Simulation summary

formula	space group	system	method	lattice constant a [Å]	unit-cell parameter c [Å]	ρ_calc [g/cc]	mean nearest-neighbour (NN) spacing [Å]	minimum first-shell coordination distance d_min of S [Å]	longest S–neighbour distance in the first coordination sphere [Å]	measured
rhombohedral GeS	R3m	-1.5% isotropic strain within the (0001) plane	DFT (LDA)	3.681	9.518	4.671	2.522	2.522	2.794	unstrained GeS (amorphous): density = 3.31 g/cm³ (freshly precipitated powder)